Calculated properties

Task: estimate the DFT-HSE06 result for monoclinic Ca₂CuF₈ [C2/m, #12].
Answer: theoretical VBM–CBM gap 1.18 eV

Task: estimate the DFT-HSE06 result for trigonal Nb₂Re₂Se₅Te₃ [P3m1, #156] (in the Pt₂Re₂Se₅Te₃ lattice).
Answer: theoretical VBM–CBM gap 0.00 eV

Task: estimate the optB88-vdW result for α-tetrathiafulvalene (C₆H₄S₄) (under 1.5 GPa) (remark: doubtful).
Answer: electron band mass 1.28 m_0

Q: What does vdW-DF-cx give for trigonal Ba₂CaS₃ [P-3m1, #164]?
A: The Hill-averaged shear modulus GH is 28.99 GPa, the E_Hill is 72.84 GPa, the elastic modulus C11 is 83.08 GPa, the elastic modulus C12 is 27.74 GPa and the elastic modulus C13 is 36.43 GPa.

Q: What does SevenNet-l3i5 (machine-learned potential) give for Ti3Nb3Ge4 [Amm2]?
A: The formation energy per atom is -0.60 eV atom⁻¹.

Q: What does DFT-r2SCAN give for a two-dimensional crystal of TiSn₂Se₆ (biaxially strained in plane by +2%)?
A: The theoretical Eg^dir is 0.822 eV.

Q: What does MACE-MPA-0 (machine-learned potential) give for Ba2HgMoO6 [Fm-3m]?
A: The longitudinal wave speed cL in a polycrystal is 4.552 km/s, the polycrystalline transverse sound velocity is 2.112 km/s and the elastic Debye temperature θD is 282.8 K.

Task: estimate the DFT-r2SCAN result for RbKLu2P2O [I4mm].
Answer: reciprocal of the direction-averaged inverse hole effective mass 1.106 m_0

Q: What does HSE06+D3(BJ) give for trigonal Hf₃ZrSe₃Te₅ [P3m1, #156]?
A: The V/N is 26.3 Å3/atom.

Task: estimate the DFT-PBEsol result for cubic HfCu₄Zn [F-43m, #216] (ε_[110] = -1%, uniaxial).
Answer: V/N 13.2 Å3/atom

Task: estimate the PET-OMAD-S (machine-learned potential) result for trigonal InAl₅As₄Bi₂ [P3m1, #156] (in the InAl₅As₄Sb₂ lattice).
Answer: Hill-averaged shear modulus GH 21.87 GPa, E_Hill 58.62 GPa, elastic modulus C11 86.61 GPa, elastic modulus C12 48.02 GPa, elastic modulus C13 41.67 GPa and elastic modulus C33 116.4 GPa

Q: What does DFT-r2SCAN give for tetragonal Ti₂InAl [P4/mmm, #123] ((100) plane strained biaxially by -1.6%)?
A: The cell parameter along the c axis is 8.210 angstrom, the crystal density is 5.767 g/cm³, the avg. NN distance rNN is 2.798 angstrom, the shortest In–X distance (X in the first shell) is 2.849 angstrom, the maximum first-shell In–neighbour separation r_max is 3.013 angstrom and the out-of-plane strain normal to (100) is 0.984 %.

Task: estimate the DFT-PBEsol result for β-bismuth sesquioxide (ε_[110] = +1%, uniaxial).
Answer: energy relative to the unstrained structure 0.144 meV per atom and uniaxial stress (tension positive) 0.630 GPa

Q: What does DFT-HSE06 give for rhombohedral RbKSrCr₂O₈ [R3m, #160] ((0001) plane strained biaxially by +1.5%) (remark: doubtful)?
A: The reciprocal of the direction-averaged inverse hole effective mass is 3.097 m_0.

Task: estimate the PET-MAD-S 1.6 (machine-learned potential) result for Hf10Ga6N [P-31m].
Answer: formation energy per atom -0.74 eV atom⁻¹

Q: What does DFT (LDA) give for tetragonal InGa₂AlAs₄ [I-4, #82]?
A: The V/N is 23.5 Å3/atom.

Task: estimate the DD-r2SCANH result for triclinic C₂₂H₁₈O₂ [P-1, #2].
Answer: theoretical Eg^dir 4.541 eV

Q: What does HSE06+BSE give for orthorhombic Ca₄TeSF₄ [Cmmm, #65] (ε_[010] = +2.4%, uniaxial)?
A: The exciton binding energy (lowest direct state) is 0.718 eV, the R at 589 nm is 15.53 % and the refractive index at 589 nm is 2.301.

Task: estimate the AM05 result for tetragonal CoNi₅In₂ [I4/mmm, #139].
Answer: theoretical VBM–CBM gap 0.00 eV

Q: What does DFT-HSE06 give for triclinic Zn₃SnHg₂S₆ [P1, #1] (ε_[100] = -1.2%, uniaxial)?
A: The theoretical VBM–CBM gap is 1.32 eV.

Task: estimate the HSE06+D3(BJ) result for monoclinic auric chloride [P2₁/c, #14] (remark: doubtful: it includes the strain energy of another functional's geometry).
Answer: formation energy per atom -0.28 eV atom⁻¹
In the lab, it shows a formation enthalpy of -118 kJ/mol (monoclinic, 298.15 K).

Task: estimate the DFT-r2SCAN result for trigonal MgCu₇S₅Se₃ [P3m1, #156].
Answer: mean density of states in a window of roughly ±0.4 eV centred on EF 0.754 states/eV per atom

Q: What does DFT-PBEsol give for tetragonal Mn₆SiGeC₂ [I-42m, #121] (remark: doubtful)?
A: The theoretical VBM–CBM gap is 0.00 eV.

Q: What does DFT (LDA) give for orthorhombic Ti₂Pt₃ [Immm, #71] (remark: doubtful: it includes the strain energy of another functional's geometry)?
A: The formation energy per atom is -0.94 eV atom⁻¹.